DFT results

When CaIrGaSn (space group Cmc2_1, no. 36) (under an applied pressure of 1 GPa) is calculated with HSE12s+SOC, the calculated band-gap energy is 0.00 eV.

We ran r²SCAN on CsNaPdSi2 (space group P-6m2, no. 187) and found that its electron effective mass is 0.34 m_0.

We ran GGA-PBEsol on Pb3SnS4 (space group Cmmm, no. 65) and found that its average volume per atom is 25.2 A^3/atom.

We ran r²SCAN on BaGeAs2O8 (space group C2/m) (-1.6% biaxial strain in the (001) plane) and found that its average volume per atom is 13.7 A^3/atom.

We ran PET-OMat-S (machine-learned potential) on Nb2Co3Si Laves phase and found that its bulk modulus B_0 is 204 GPa.

When ordered NbPd2In0.5Ga0.5 (space group Pmmm, no. 47) is calculated with GGA-PBEsol, the average volume per atom is 15.7 A^3/atom.

We ran HSE on monoclinic Cu2SiS3 (biaxially strained by +3% in the (001) plane, cell otherwise fixed) and found that its electron effective mass is 0.26 m_0.

When Pd2CuSn4 (space group R-3m, no. 166) ((11-20) biaxial strain, ε = +1%) is calculated with GAM, the density of electronic states g(E) within roughly 0.2 eV on either side of the Fermi level is 0.409 states/eV per atom, the strain energy is 0.726 meV per atom and the average of the two in-plane principal stresses (tension taken as positive) is 0.549 GPa.

We ran r2SCAN+SOC on La4SbP2Te (space group P2/m) and found that its average volume per atom is 31.1 A^3/atom.

When AlSBr (space group R3m, no. 160) is calculated with HSE06+D3, the calculated direct gap E_g,dir is 3.691 eV and the relative total energy (P21/m phase taken as zero) is 22.55 meV per atom.

When orthorhombic CHN is calculated with r2SCAN+D3(BJ) (remark: doubtful), the m_h* (harmonic average over directions) is 2.817 m_0.

We ran r²SCAN on CsLaSeTe (space group R3m) (on the lattice of CsLaSTe) and found that its calculated band-gap energy is 1.94 eV.

When Zr6PdSe2 (space group P-62m, no. 189) (under an applied pressure of 10 GPa) is calculated with GGA-PBEsol, the density of electronic states g(E) within roughly 0.2 eV on either side of the Fermi level is 0.550 states/eV per atom.

We ran HSE on NaBaAgGeS4 (space group I-4, no. 82) (in the NaBaAgSnS4 lattice) and found that its electron effective mass is 0.29 m_0.

We ran r²SCAN on Pb4SnS3Se2 (space group I4/mmm) and found that its m_h* (harmonic average over directions) is 0.142 m_0.

When LaFeAl2O6 (space group P4/mmm, no. 123) is calculated with AM05 (remark: not the ground state), the net magnetic moment μ is 0.50 Bohr magnetons per atom.